amorphous InGaZnO4, O atom (bonded to 2 Ga and 2 Zn; to 1 Ga and 2 Zn without the defect; 3.00 Å from the defect) at interstitial H (charge -1; as a hydroxyl; nearest metals Zn at 2.3 Å, Ga at 2.5 Å, Zn at 2.8 Å, Ga at 2.9 Å and Ga at 3.2 Å); r2SCAN (remark: such values missed their lab check; a learned potential made the glass; it may ionize in a larger cell; metals trap two of the electrons, and in HSE06 such forms are almost never as stable as charge +1; includes a lasting rearrangement of the glass); quadrupole coupling C_Q of ¹⁷O: -2.08 MHz; field-gradient asymmetry η: 0.80